Relaxed structures from a DFT study of these cases:
- an N vacancy with added 2 H near the interface of Si2N2O on Si(001)
- an N vacancy near the interface of Si2N2O on Si(001)

They can include metastable forms and reference structures, such as a clean host or a free molecule. Learned potentials proposed many of the starting structures, and made any amorphous part.

A periodic cell (H10N49O25Si161, charge -1), relaxed in r2SCAN:
245
Lattice="11.5491 0 0 0 11.5491 0 -0.0578 0.2343 28.0609" pbc="T T T"
O 7.353 7.5 0.07
N 11.342 0.211 0.162
N 3.524 3.298 0.384
Si 9.511 3.929 0.737
Si 6.572 11.504 0.719
Si 5.89 7.649 0.832
Si 1.386 0.309 0.902
Si 5.114 3.694 0.945
Si 1.355 7.751 0.9
Si 9.717 0.099 0.973
Si 10.471 7.812 0.996
Si 2.096 4.003 1.149
Si 1.896 9.789 2.042
Si 5.844 1.823 2.145
Si 9.621 5.882 2.092
Si 5.97 9.645 2.1
Si 9.538 2.065 2.249
Si 5.581 5.73 2.174
Si 9.759 9.683 2.253
Si 1.677 2.072 2.418
Si 1.919 5.969 2.364
Si 7.636 5.828 3.446
Si 3.899 9.76 3.373
Si 3.814 1.92 3.492
Si 7.649 2.005 3.615
Si 11.471 5.779 3.604
Si 7.788 9.624 3.573
Si 0.091 9.748 3.619
Si 11.363 2.045 3.747
Si 3.824 5.939 3.684
Si 3.822 0.047 4.883
Si 3.83 3.891 4.866
Si 7.67 3.957 4.907
Si 7.676 7.714 4.914
Si 11.526 7.77 4.918
Si 3.857 7.906 4.908
Si 7.695 11.587 4.917
Si 11.503 0.078 5.015
Si 11.466 3.952 5.054
Si 1.918 0.079 6.292
Si 5.747 0.068 6.255
Si 1.922 3.906 6.267
Si 5.735 3.949 6.253
Si 9.533 3.951 6.349
Si 1.917 7.798 6.266
Si 5.755 7.815 6.291
Si 9.596 7.758 6.296
Si 9.569 11.601 6.342
Si 1.907 2.007 7.646
Si 5.742 2.016 7.608
Si 1.927 5.842 7.603
Si 5.717 5.863 7.632
Si 9.558 2.004 7.672
Si 9.574 5.86 7.695
Si 1.883 9.708 7.651
Si 5.741 9.731 7.659
Si 9.56 9.68 7.689
Si 3.826 2.035 8.993
Si 7.629 2.01 9.022
Si 11.513 2.013 8.992
Si 0.002 5.822 8.974
Si 3.803 5.841 9.009
Si 7.627 5.867 9.023
Si 3.808 9.726 9.017
Si 7.632 9.723 9.049
Si 11.515 9.7 9.017
Si -0.007 7.736 10.322
Si 3.798 7.773 10.337
Si 3.807 0.136 10.363
Si 7.624 0.107 10.408
Si 11.507 0.103 10.356
Si 3.788 3.928 10.403
Si 7.62 3.933 10.387
Si 11.523 3.921 10.381
Si 7.614 7.786 10.38
Si 9.604 7.755 11.634
Si 9.584 0.097 11.713
Si 1.882 0.177 11.722
Si 9.571 3.93 11.714
Si 5.678 7.746 11.729
Si 1.895 7.78 11.709
Si 5.688 0.12 11.777
Si 1.868 3.928 11.804
Si 5.7 3.917 11.776
Si 9.534 5.878 13.034
Si 5.633 9.683 13.034
Si 9.637 9.664 12.975
Si 1.875 9.765 12.973
Si 9.584 2.012 13.09
Si 5.685 5.834 13.134
Si 1.889 5.891 13.127
Si 1.852 2.024 13.236
Si 5.691 2.033 13.207
Si 7.651 9.546 14.182
Si 7.637 5.81 14.446
Si 11.442 6.017 14.373
Si 3.695 9.705 14.415
Si 0.009 9.86 14.353
Si 7.695 1.976 14.479
Si 11.414 2.092 14.576
Si 3.794 5.815 14.562
Si 3.782 2.01 14.651
Si 7.656 11.399 15.518
Si 7.544 7.771 15.728
Si 11.473 7.988 15.704
Si 11.441 4.168 15.775
Si 3.648 7.802 15.821
Si 7.769 3.922 15.863
Si 3.799 11.528 15.91
Si 11.384 11.659 15.906
Si 3.758 3.951 16.087
Si 5.866 10.722 16.836
Si 9.488 8.265 16.913
Si 5.593 8.201 17.065
Si 9.329 11.185 17.133
Si 5.874 3.688 17.215
Si 1.69 7.516 17.197
Si 1.779 11.445 17.221
Si 1.672 4.369 17.282
Si 9.659 4.465 17.285
H 1.555 9.963 17.317
O 9.242 1.064 17.979
N 1.529 5.937 18.024
N 9.052 9.662 18.008
N 6.147 2.232 18.221
H 10.002 3.393 18.237
O 1.295 3.243 18.419
O 5.284 7.289 18.431
Si 9.694 6.623 18.472
Si 6.245 0.527 18.642
N 6.283 4.721 18.603
N 1.901 0.547 18.821
H 3.009 9.679 18.904
N 8.218 7.249 19.117
Si 1.835 8.842 19.126
Si 5.461 5.992 19.416
N 4.937 11.297 19.396
Si 8.854 1.486 19.489
Si 1.712 2.132 19.509
Si 6.663 3.296 19.486
Si 8.223 8.964 19.49
N 10.991 6.973 19.634
Si 1.029 6.319 19.68
Si 3.424 0.392 19.759
O 0.43 9.466 19.773
N 7.511 0.507 19.864
N 3.4 2.129 19.897
H 7.823 6.771 19.922
N 8.262 3.054 19.965
N 4.066 5.15 19.98
O 6.761 9.445 20.024
N 2.19 7.595 20.304
O 10.153 1.172 20.405
Si 4.133 3.463 20.64
Si 10.96 8.442 20.598
O 5.729 3.155 20.828
N 1.277 5.152 20.827
O 6.253 6.447 20.811
N 9.363 8.966 20.829
Si 5.133 10.161 20.786
N 0.859 2.397 21.029
N 3.298 10.782 20.985
Si 2.939 5.491 21.226
N 4.682 8.544 21.454
Si 7.402 0.329 21.573
Si 10.857 2.028 21.594
Si 8.448 3.268 21.685
O 10.066 3.459 21.799
Si 3.03 8.067 21.82
Si 1.406 3.798 21.869
N 3.115 3.886 21.901
N 5.892 11.214 21.994
H 7.734 4.453 22.138
Si 5.907 7.469 22.064
O -0.008 8.191 22.109
N 8.614 10.98 22.342
Si 8.72 9.302 22.395
N 8.019 1.773 22.466
Si 2.631 10.788 22.482
N 2.992 6.529 22.563
N 7.248 8.402 22.681
O 1.215 11.503 22.739
N 2.491 9.181 22.984
N 10.756 1.346 23.189
H 5.945 2.535 23.159
Si 5.202 0.259 23.42
Si 9.113 0.708 23.377
N 5.151 1.976 23.428
N 0.815 4.216 23.472
N 5.377 6.386 23.451
O 3.644 11.431 23.56
Si 11.103 8.036 23.672
H 7.044 8.526 23.672
N 9.767 9.133 23.848
Si 0.839 1.071 23.856
O 7.941 6.041 23.859
N 10.525 6.46 23.891
N 2.199 2.143 23.966
Si 3.777 5.953 23.994
Si 3.869 2.582 24.319
Si 11.315 5.074 24.413
N 3.51 4.299 24.493
Si 6.516 5.974 24.599
Si 2.114 9.3 24.633
Si 1.897 3.679 24.723
Si 9.209 5.928 24.804
N 0.839 8.121 24.831
H 1.536 10.572 24.925
N 8.597 11.588 24.907
N 9.871 4.342 25.028
N 5.756 11.341 24.973
Si 9.257 10.037 25.233
O 6.55 4.495 25.262
H 5.415 10.432 25.268
O 0.579 0.726 25.43
N 3.219 6.782 25.42
O 6.451 7.148 25.743
O 3.372 9.324 25.741
N 0.701 5.47 25.861
Si 1.515 6.937 25.867
N 4.136 2.024 25.982
Si 5.483 0.997 26.14
O 8.132 9.191 26.071
N 6.905 1.992 26.196
O 8.931 6.685 26.221
O 10.456 10.474 26.263
Si 8.282 0.982 26.364
N 9.815 1.748 26.367
N 1.649 3.192 26.38
Si 10.998 0.472 26.526
Si 9.773 3.442 26.469
Si 6.899 3.656 26.625
Si 7.723 7.719 26.574
Si 3.526 7.967 26.637
Si 2.964 2.388 27.167
Si 0.818 4.391 27.273
N 8.39 3.923 27.391
N 1.97 7.649 27.389
O 5.798 4.247 27.611
H 10.006 8.185 27.647
O 5.423 11.738 27.563
N 10.803 3.995 27.72
O 4.702 8.068 27.714
O 2.43 0.972 27.819
N 8.155 0.275 28.007

A periodic cell (H10N49O25Si161, charge -1), relaxed in r2SCAN:
245
Lattice="11.5491 0 0 0 11.5491 0 -0.0578 0.2343 28.0609" pbc="T T T"
O 7.373 7.481 0.108
N 11.322 0.227 0.178
N 3.505 3.325 0.365
Si 9.494 3.913 0.726
Si 6.542 11.482 0.691
Si 1.376 0.326 0.903
Si 5.104 3.696 0.925
Si 5.909 7.623 0.877
Si 1.359 7.762 0.914
Si 9.698 0.096 0.993
Si 10.474 7.809 0.996
Si 2.078 4.019 1.145
Si 1.894 9.804 2.036
Si 5.817 1.811 2.112
Si 9.619 5.872 2.081
Si 5.963 9.641 2.103
Si 5.59 5.705 2.191
Si 9.522 2.064 2.253
Si 9.753 9.674 2.256
Si 1.666 2.085 2.414
Si 1.918 5.977 2.367
Si 3.892 9.761 3.369
Si 3.802 1.923 3.483
Si 7.644 5.815 3.451
Si 7.623 1.995 3.596
Si 11.469 5.777 3.597
Si 7.783 9.622 3.572
Si 0.091 9.75 3.613
Si 11.354 2.048 3.743
Si 3.823 5.933 3.686
Si 3.817 0.049 4.875
Si 3.824 3.888 4.866
Si 7.666 3.943 4.901
Si 7.674 7.709 4.91
Si 11.527 7.771 4.909
Si 3.854 7.904 4.903
Si 7.691 11.586 4.91
Si 11.505 0.078 5.005
Si 11.466 3.953 5.049
Si 5.741 0.067 6.243
Si 5.732 3.948 6.245
Si 1.916 0.079 6.289
Si 1.918 3.905 6.269
Si 9.534 3.945 6.339
Si 1.914 7.795 6.263
Si 5.751 7.816 6.283
Si 9.598 7.759 6.285
Si 9.574 11.599 6.326
Si 1.909 2.005 7.645
Si 5.742 2.014 7.593
Si 1.925 5.843 7.605
Si 5.714 5.864 7.62
Si 1.884 9.707 7.648
Si 5.74 9.732 7.648
Si 9.573 1.997 7.654
Si 9.576 5.859 7.679
Si 9.566 9.681 7.674
Si 3.832 2.036 8.986
Si 7.641 2.005 8.983
Si 11.516 2.015 8.991
Si -0.004 5.825 8.975
Si 3.807 5.841 9.004
Si 7.63 5.869 8.998
Si 3.812 9.724 9.013
Si 7.638 9.726 9.026
Si 11.516 9.7 9.015
Si 7.63 3.924 10.337
Si -0.01 7.739 10.328
Si 3.805 7.771 10.335
Si 3.817 0.137 10.355
Si 7.639 0.113 10.377
Si 11.515 0.104 10.355
Si 3.796 3.927 10.397
Si 11.525 3.923 10.382
Si 7.626 7.789 10.352
Si 9.591 7.749 11.635
Si 9.584 0.103 11.699
Si 1.894 0.186 11.717
Si 5.735 3.909 11.732
Si 9.552 3.935 11.685
Si 5.705 7.736 11.704
Si 1.901 7.77 11.706
Si 5.714 0.127 11.751
Si 1.876 3.948 11.799
Si 9.544 5.863 13.026
Si 5.669 9.685 12.991
Si 9.628 9.671 12.964
Si 1.892 9.766 12.957
Si 9.571 2.028 13.065
Si 5.726 5.812 13.085
Si 1.906 5.898 13.15
Si 1.858 2.041 13.228
Si 5.714 2.042 13.181
Si 7.652 9.555 14.203
Si 0.006 9.88 14.313
Si 7.649 5.796 14.441
Si 11.452 6.033 14.388
Si 3.746 9.723 14.365
Si 7.699 1.972 14.488
Si 11.394 2.146 14.543
Si 3.852 5.834 14.526
Si 3.813 2.053 14.623
Si 7.622 11.399 15.569
Si 3.784 7.827 15.75
Si 7.583 7.76 15.733
Si 11.503 8.026 15.682
Si 11.338 0.152 15.819
Si 11.482 4.188 15.79
Si 3.808 11.558 15.84
Si 7.778 3.915 15.883
Si 3.778 3.996 16.06
Si 1.801 6.968 16.61
Si 9.543 8.251 16.9
Si 5.815 10.719 16.882
Si 1.753 11.488 17.038
Si 5.644 8.196 17.074
H 1.532 10.021 17.061
Si 9.338 11.169 17.132
Si 5.859 3.66 17.21
Si 9.696 4.436 17.286
Si 1.734 4.493 17.259
O 9.256 1.038 18
N 9.091 9.636 18.03
N 1.632 6.042 18.116
N 6.072 2.192 18.266
H 10.023 3.376 18.263
O 5.316 7.276 18.448
H 2.43 9.434 18.448
O 1.411 3.364 18.451
Si 9.768 6.596 18.452
N 1.898 0.607 18.645
N 6.279 4.69 18.615
Si 6.142 0.494 18.721
N 8.27 7.191 19.094
Si 1.704 2.154 19.449
Si 5.479 5.97 19.422
Si 8.832 1.469 19.488
Si 6.627 3.267 19.499
Si 8.316 8.888 19.461
N 4.852 11.185 19.602
Si 3.303 0.304 19.715
Si 1.107 6.478 19.707
N 11.023 7.006 19.657
Si 1.81 9.397 19.761
N 7.483 0.482 19.881
H 7.897 6.712 19.909
O 0.195 9.573 19.865
N 3.359 2.017 19.982
N 8.227 3.025 19.975
N 4.095 5.122 20.024
O 6.829 9.386 19.96
O 10.107 1.169 20.447
N 2.134 7.823 20.41
Si 4.108 3.387 20.666
Si 10.898 8.41 20.668
N 2.567 10.619 20.706
O 5.703 3.104 20.845
N 1.322 5.266 20.847
O 6.271 6.45 20.829
Si 5.506 9.996 20.758
N 9.294 8.865 20.9
N 0.811 2.441 20.982
Si 2.988 5.445 21.276
N 4.739 8.567 21.463
Si 7.476 0.337 21.594
Si 10.832 2.055 21.602
Si 8.42 3.267 21.688
O 10.035 3.486 21.799
Si 1.352 3.852 21.819
N 3.069 3.841 21.903
Si 3.095 8.081 21.866
N 6.01 11.128 21.998
H 7.685 4.439 22.141
Si 5.932 7.43 22.105
O -0.008 8.25 22.167
N 8.695 10.982 22.347
Si 2.444 10.756 22.365
N 8.025 1.771 22.497
Si 8.718 9.298 22.454
N 3.058 6.536 22.57
N 7.217 8.443 22.72
O 1.072 11.385 22.892
O 3.611 11.696 22.88
N 2.614 9.222 23.039
N 10.743 1.406 23.223
Si 5.158 0.3 23.265
Si 9.124 0.716 23.414
N 5.182 2.012 23.412
H 6.049 2.531 23.417
N 0.809 4.228 23.463
N 5.399 6.375 23.481
H 6.878 8.733 23.64
Si 11.119 8.081 23.729
Si 0.804 1.073 23.904
O 7.962 6.061 23.874
N 10.554 6.497 23.92
N 9.75 9.13 23.907
N 2.195 2.108 23.979
Si 3.795 5.945 24.024
Si 3.872 2.579 24.31
Si 11.328 5.096 24.426
N 3.505 4.289 24.473
Si 6.544 5.955 24.622
Si 1.893 3.658 24.694
Si 2.205 9.344 24.686
Si 9.231 5.953 24.821
N 0.88 8.206 24.861
N 5.471 11.332 24.854
N 8.525 11.568 24.914
N 9.879 4.359 25.022
H 1.788 10.68 24.995
O 6.562 4.452 25.227
H 5.283 10.386 25.158
Si 9.211 10.034 25.274
N 3.222 6.769 25.434
O 0.561 0.713 25.469
O 6.453 7.091 25.794
O 3.467 9.287 25.778
N 0.676 5.524 25.881
Si 1.518 6.972 25.885
N 4.12 2.044 25.981
Si 5.422 0.959 26.094
O 8.078 9.186 26.097
N 6.86 1.949 26.167
O 8.945 6.697 26.24
N 9.788 1.743 26.337
O 10.41 10.486 26.29
Si 8.255 0.976 26.378
N 1.63 3.225 26.357
Si 9.76 3.439 26.451
Si 10.97 0.476 26.554
Si 6.876 3.618 26.608
Si 7.718 7.702 26.61
Si 3.558 7.925 26.675
Si 2.942 2.417 27.159
Si 0.797 4.414 27.268
N 8.368 3.892 27.37
N 1.99 7.659 27.405
O 5.438 11.652 27.488
O 5.777 4.237 27.578
H 10.018 8.196 27.645
N 10.786 3.986 27.703
O 2.406 0.999 27.803
O 4.726 8.002 27.751
N 8.14 0.279 28.012

A periodic cell (H10N49O25Si161, charge +3), relaxed in r2SCAN:
245
Lattice="11.5491 0 0 0 11.5491 0 -0.0578 0.2343 28.0609" pbc="T T T"
O 7.389 7.504 0.107
N 11.321 0.233 0.184
N 3.502 3.343 0.373
Si 9.488 3.905 0.72
Si 6.534 11.472 0.676
Si 1.382 0.333 0.908
Si 5.11 3.703 0.924
Si 5.926 7.63 0.888
Si 1.367 7.769 0.924
Si 9.696 0.091 1.003
Si 10.48 7.805 0.991
Si 2.076 4.024 1.165
Si 1.898 9.809 2.047
Si 5.81 1.805 2.1
Si 9.623 5.866 2.075
Si 5.965 9.643 2.11
Si 5.602 5.705 2.191
Si 9.518 2.06 2.253
Si 9.755 9.665 2.259
Si 1.666 2.084 2.426
Si 1.922 5.984 2.378
Si 3.897 9.754 3.38
Si 3.805 1.913 3.484
Si 7.651 5.806 3.451
Si 7.616 1.983 3.59
Si 11.468 5.772 3.6
Si 7.787 9.613 3.577
Si 0.089 9.745 3.621
Si 11.348 2.041 3.748
Si 3.834 5.926 3.688
Si 3.823 0.042 4.883
Si 3.827 3.878 4.865
Si 7.665 3.93 4.897
Si 7.677 7.696 4.913
Si 11.524 7.761 4.917
Si 3.861 7.892 4.912
Si 7.693 11.577 4.91
Si 11.501 0.073 5.014
Si 11.463 3.947 5.053
Si 5.735 3.933 6.245
Si 1.917 0.067 6.29
Si 5.751 0.055 6.251
Si 1.919 3.891 6.266
Si 9.528 3.931 6.342
Si 9.594 7.742 6.296
Si 1.916 7.778 6.265
Si 5.761 7.796 6.294
Si 9.567 11.59 6.335
Si 1.909 1.992 7.643
Si 5.75 2.004 7.6
Si 1.925 5.823 7.607
Si 5.721 5.838 7.63
Si 1.886 9.691 7.645
Si 9.565 1.989 7.666
Si 9.567 5.837 7.694
Si 5.75 9.716 7.654
Si 9.562 9.667 7.68
Si 3.836 2.014 8.979
Si 7.638 1.997 9.012
Si 11.515 1.991 8.986
Si -0.005 5.795 8.978
Si 3.809 5.813 9.004
Si 7.625 5.834 9.029
Si 3.816 9.707 9.006
Si 7.64 9.708 9.045
Si 11.516 9.681 9.008
Si 3.822 0.117 10.348
Si -0.016 7.718 10.317
Si 3.811 7.75 10.321
Si 11.511 11.63 10.347
Si 7.635 0.1 10.396
Si 3.803 3.896 10.396
Si 7.636 3.899 10.406
Si 11.523 3.889 10.385
Si 7.613 7.764 10.366
Si 9.591 7.724 11.632
Si 1.896 0.154 11.697
Si 9.59 3.879 11.748
Si 5.686 7.733 11.723
Si 1.905 7.752 11.678
Si 9.589 11.635 11.704
Si 5.703 0.112 11.762
Si 1.882 3.88 11.788
Si 5.704 3.869 11.786
Si 9.582 9.648 12.947
Si 1.89 9.738 12.934
Si 9.535 5.849 13.04
Si 5.649 9.685 13.016
Si 9.612 1.958 13.144
Si 5.735 5.807 13.106
Si 1.914 5.855 13.081
Si 1.871 1.979 13.233
Si 5.704 1.99 13.238
Si 7.628 9.55 14.221
Si -0.013 9.824 14.246
Si 11.486 5.931 14.345
Si 3.707 9.721 14.38
Si 7.707 1.931 14.518
Si 3.824 5.757 14.492
Si 7.654 5.763 14.472
Si 11.479 2.018 14.623
Si 3.769 1.96 14.679
Si 11.412 7.976 15.596
Si 7.608 11.377 15.613
Si 7.549 7.74 15.727
Si 3.791 7.791 15.706
Si 11.502 4.125 15.804
Si 7.807 3.873 15.896
Si 11.376 11.504 15.891
Si 3.777 11.472 15.985
Si 3.819 3.941 16.055
Si 1.764 7.436 16.778
Si 9.5 8.2 16.899
Si 5.817 10.688 16.951
Si 5.635 8.175 17.102
Si 5.894 3.653 17.219
Si 1.791 4.462 17.222
Si 9.337 11.141 17.152
Si 9.723 4.397 17.319
Si 1.73 11.227 17.253
N 1.679 6.122 17.934
O 9.309 1 18.035
N 9.153 9.596 18.038
O 1.654 9.76 18.159
N 6.074 2.188 18.272
H 10.078 3.351 18.301
Si 9.76 6.572 18.447
O 1.428 3.51 18.508
O 5.281 7.286 18.486
N 6.313 4.692 18.611
Si 6.128 0.505 18.771
N 1.57 0.719 18.767
H 0.763 0.276 19.22
N 8.312 7.182 19.168
Si 5.527 5.963 19.43
Si 8.852 1.474 19.507
Si 1.663 2.318 19.529
Si 6.652 3.265 19.5
H 3.122 7.875 19.529
Si 8.382 8.889 19.484
Si 1.112 6.426 19.565
N 11.101 7.091 19.552
N 4.814 11.206 19.696
Si 1.409 9.47 19.784
Si 3.288 0.334 19.88
N 7.488 0.5 19.9
N 3.332 2.054 19.891
N 8.244 3.031 19.982
N 4.106 5.147 19.985
H 7.958 6.709 19.994
O 6.892 9.409 19.964
N 2.305 7.906 20.157
O 10.157 1.204 20.451
Si 4.119 3.419 20.638
N 2.321 10.656 20.641
Si 11.016 8.444 20.668
O 5.695 3.103 20.822
N 1.347 5.339 20.797
O 6.299 6.439 20.831
Si 5.592 10.012 20.801
N 9.421 8.939 20.875
N 0.79 2.533 21.011
Si 3.018 5.475 21.254
N 4.805 8.578 21.437
Si 7.514 0.363 21.623
Si 10.813 2.111 21.649
Si 8.409 3.296 21.707
O 10.022 3.541 21.806
Si 1.343 3.931 21.854
N 3.059 3.87 21.853
Si 3.205 8.154 21.903
N 6.065 11.136 22.028
H 7.644 4.46 22.123
Si 6.003 7.421 22.12
O 0.11 8.193 22.152
Si 2.395 10.803 22.335
N 8.758 11.019 22.329
Si 8.799 9.338 22.444
O 3.63 0.245 22.507
N 8.046 1.796 22.511
N 3.082 6.593 22.518
N 7.299 8.447 22.675
O 1.063 11.417 22.931
N 2.671 9.295 23.021
Si 5.11 0.357 23.2
N 10.756 1.456 23.25
Si 9.141 0.738 23.449
N 5.154 2.063 23.366
H 6.049 2.522 23.496
N 0.83 4.298 23.46
N 5.418 6.403 23.472
H 7.039 8.645 23.645
Si 11.163 8.084 23.735
Si 0.812 1.12 23.948
O 7.961 6.061 23.866
N 10.556 6.523 23.923
N 9.821 9.166 23.871
N 2.205 2.148 23.961
Si 3.812 5.986 24.025
Si 3.884 2.622 24.332
N 3.509 4.33 24.43
Si 11.333 5.13 24.451
Si 6.551 5.947 24.636
Si 1.904 3.705 24.707
Si 2.241 9.377 24.705
Si 9.23 5.956 24.82
N 0.931 8.229 24.84
N 5.297 11.37 24.789
N 8.508 11.554 24.903
N 9.894 4.367 25.008
H 1.849 10.729 24.974
H 5.226 10.403 25.077
O 6.549 4.436 25.206
Si 9.239 10.037 25.266
N 3.24 6.802 25.418
O 0.588 0.733 25.495
O 6.459 7.087 25.794
O 3.498 9.301 25.775
N 0.695 5.546 25.883
Si 1.542 6.992 25.897
N 4.128 2.089 25.985
O 8.105 9.159 26.04
Si 5.397 0.96 26.082
N 6.85 1.932 26.131
O 8.944 6.679 26.242
N 9.787 1.736 26.3
O 10.435 10.497 26.266
Si 8.251 0.972 26.383
N 1.64 3.255 26.351
Si 9.761 3.434 26.439
Si 10.977 0.487 26.569
Si 6.869 3.601 26.598
Si 7.728 7.698 26.615
Si 3.581 7.943 26.689
Si 2.943 2.441 27.175
N 8.364 3.874 27.35
Si 0.796 4.427 27.286
N 2.012 7.678 27.404
O 5.453 11.617 27.444
O 5.77 4.225 27.563
H 10.028 8.2 27.638
N 10.782 3.983 27.688
O 4.753 8.009 27.748
O 2.405 1.017 27.797
N 8.141 0.278 28.006

A periodic cell (H10N49O25Si161, charge +3), relaxed in r2SCAN:
245
Lattice="11.5491 0 0 0 11.5491 0 -0.0578 0.2343 28.0609" pbc="T T T"
O 7.375 7.491 0.113
N 11.329 0.233 0.17
N 3.503 3.339 0.364
Si 9.489 3.909 0.723
Si 6.539 11.482 0.684
Si 1.385 0.328 0.904
Si 5.109 3.706 0.919
Si 5.911 7.635 0.886
Si 1.365 7.766 0.928
Si 9.705 0.096 0.998
Si 10.479 7.806 0.992
Si 2.079 4.02 1.162
Si 1.899 9.807 2.049
Si 5.815 1.814 2.102
Si 9.62 5.87 2.078
Si 5.966 9.647 2.111
Si 5.591 5.709 2.189
Si 9.525 2.063 2.254
Si 9.758 9.67 2.256
Si 1.669 2.081 2.423
Si 1.92 5.979 2.379
Si 7.646 5.812 3.449
Si 3.898 9.757 3.382
Si 3.808 1.918 3.485
Si 7.622 1.989 3.591
Si 11.466 5.773 3.602
Si 7.79 9.617 3.576
Si 0.09 9.746 3.622
Si 11.354 2.044 3.749
Si 3.83 5.927 3.693
Si 3.825 0.046 4.884
Si 3.829 3.88 4.87
Si 7.667 3.936 4.897
Si 7.678 7.701 4.913
Si 11.526 7.763 4.919
Si 3.862 7.895 4.914
Si 7.695 11.581 4.91
Si 11.503 0.075 5.015
Si 11.466 3.949 5.056
Si 5.738 3.936 6.248
Si 1.92 0.071 6.291
Si 5.753 0.059 6.252
Si 1.922 3.895 6.27
Si 9.53 3.936 6.344
Si 9.596 7.746 6.298
Si 1.918 7.782 6.268
Si 5.763 7.8 6.295
Si 9.569 11.594 6.337
Si 1.913 1.995 7.646
Si 5.754 2.007 7.603
Si 1.929 5.828 7.61
Si 5.725 5.842 7.633
Si 1.89 9.696 7.647
Si 9.567 1.993 7.668
Si 9.571 5.842 7.697
Si 5.752 9.721 7.655
Si 9.564 9.671 7.682
Si 3.839 2.019 8.982
Si 7.642 2.001 9.016
Si 11.519 1.997 8.988
Si 0 5.801 8.982
Si 3.814 5.818 9.008
Si 7.63 5.839 9.034
Si 3.82 9.712 9.009
Si 7.642 9.714 9.048
Si 11.52 9.687 9.01
Si 11.517 0.087 10.35
Si -0.01 7.725 10.32
Si 3.816 7.756 10.324
Si 3.826 0.122 10.352
Si 7.639 0.105 10.402
Si -0.02 3.894 10.388
Si 3.808 3.9 10.4
Si 7.64 3.903 10.41
Si 7.617 7.771 10.371
Si 9.597 7.733 11.634
Si 1.901 0.162 11.701
Si 9.595 3.886 11.749
Si 5.689 7.737 11.729
Si 1.91 7.758 11.684
Si 9.597 11.642 11.709
Si 5.707 0.118 11.769
Si 1.886 3.888 11.792
Si 5.708 3.874 11.791
Si 1.897 9.746 12.939
Si 9.541 5.857 13.039
Si 5.657 9.69 13.022
Si 9.598 9.656 12.954
Si 9.617 1.965 13.147
Si 5.736 5.811 13.113
Si 1.918 5.862 13.087
Si 1.876 1.986 13.238
Si 5.706 1.996 13.247
Si 7.641 9.555 14.219
Si 11.487 5.948 14.345
Si 0.002 9.827 14.263
Si 3.713 9.721 14.387
Si 7.713 1.939 14.521
Si 3.825 5.761 14.502
Si 7.661 5.77 14.469
Si 11.484 2.034 14.627
Si 3.77 1.974 14.691
Si 11.445 7.978 15.617
Si 7.62 11.382 15.611
Si 7.574 7.746 15.722
Si 3.802 7.793 15.714
Si 11.502 4.143 15.801
Si 7.812 3.884 15.895
Si 11.381 11.52 15.899
Si 3.79 11.478 15.993
Si 3.809 3.951 16.076
Si 1.795 7.436 16.824
Si 9.523 8.197 16.904
Si 5.832 10.681 16.947
Si 5.657 8.17 17.089
Si 5.899 3.663 17.217
Si 1.771 4.484 17.242
Si 9.344 11.137 17.155
Si 9.725 4.405 17.319
Si 1.736 11.205 17.251
O 9.321 1.002 18.031
N 1.671 6.127 17.969
N 9.159 9.595 18.043
O 1.662 9.731 18.139
N 6.091 2.188 18.264
H 10.078 3.346 18.288
O 1.376 3.463 18.471
Si 9.774 6.571 18.461
O 5.328 7.274 18.457
N 6.324 4.691 18.615
Si 6.155 0.508 18.757
N 1.611 0.674 18.843
N 8.311 7.177 19.161
H 0.822 0.201 19.299
Si 5.525 5.97 19.419
Si 8.867 1.478 19.501
Si 1.647 2.331 19.542
Si 6.665 3.264 19.494
Si 8.38 8.881 19.479
Si 1.15 6.491 19.63
N 11.094 7.088 19.578
Si 1.374 9.346 19.738
N 4.826 11.231 19.695
Si 3.311 0.4 19.777
N 7.505 0.5 19.894
N 3.336 2.094 19.854
O 6.888 9.411 19.946
N 8.257 3.033 19.98
N 4.118 5.128 19.974
H 7.954 6.707 19.988
N 2.168 7.887 20.255
O 10.166 1.204 20.45
H 3.313 9.94 20.533
Si 4.142 3.43 20.631
N 2.484 10.539 20.611
Si 10.985 8.438 20.692
O 5.71 3.084 20.818
N 1.354 5.296 20.778
O 6.274 6.459 20.83
Si 5.621 10.005 20.812
N 9.388 8.93 20.888
N 0.797 2.519 21.026
Si 3.021 5.449 21.232
N 4.758 8.602 21.425
Si 7.528 0.373 21.616
Si 10.811 2.112 21.652
Si 8.415 3.303 21.703
O 10.028 3.544 21.807
Si 3.115 8.08 21.804
N 3.075 3.849 21.851
Si 1.355 3.926 21.858
N 6.077 11.148 22.021
H 7.649 4.469 22.115
Si 5.957 7.437 22.115
O 0.047 8.228 22.188
N 8.759 11.023 22.335
Si 2.415 10.767 22.393
N 8.051 1.804 22.508
N 3.08 6.553 22.502
Si 8.77 9.339 22.454
O 3.647 0.19 22.562
N 7.25 8.475 22.671
O 1.057 11.475 22.775
N 2.629 9.225 22.978
Si 5.139 0.347 23.219
N 10.75 1.455 23.251
N 5.153 2.053 23.367
Si 9.135 0.741 23.456
H 6.04 2.53 23.473
N 0.825 4.289 23.462
N 5.404 6.409 23.471
H 6.969 8.697 23.63
Si 11.125 8.096 23.761
Si 0.808 1.106 23.913
O 7.956 6.077 23.863
N 10.551 6.523 23.935
N 9.771 9.159 23.898
N 2.2 2.135 23.957
Si 3.799 5.982 24.014
Si 3.88 2.617 24.329
N 3.501 4.325 24.438
Si 11.328 5.128 24.45
Si 6.543 5.957 24.628
Si 1.895 3.693 24.709
Si 2.243 9.342 24.664
Si 9.22 5.957 24.824
H 1.922 10.742 24.797
N 5.339 11.365 24.804
N 0.898 8.252 24.863
N 8.497 11.565 24.909
N 9.886 4.369 25.01
H 5.271 10.4 25.098
O 6.554 4.446 25.202
Si 9.201 10.04 25.284
O 0.578 0.655 25.446
N 3.22 6.827 25.393
O 6.443 7.089 25.794
O 3.46 9.321 25.777
N 0.699 5.539 25.88
Si 1.526 6.997 25.899
N 4.124 2.08 25.98
Si 5.406 0.966 26.09
N 6.853 1.944 26.136
O 8.064 9.173 26.062
O 8.931 6.689 26.242
N 9.8 1.737 26.293
N 1.625 3.234 26.35
O 10.401 10.491 26.285
Si 8.255 0.985 26.389
Si 9.763 3.436 26.441
Si 10.98 0.473 26.554
Si 6.87 3.613 26.597
Si 7.708 7.699 26.62
Si 3.567 7.954 26.683
Si 2.941 2.433 27.171
Si 0.797 4.421 27.285
N 8.367 3.875 27.352
N 2.008 7.668 27.408
O 5.454 11.63 27.454
O 5.77 4.238 27.559
H 10.025 8.194 27.639
N 10.782 3.988 27.69
O 4.745 8.028 27.736
O 2.409 1.007 27.792
N 8.144 0.292 28.009
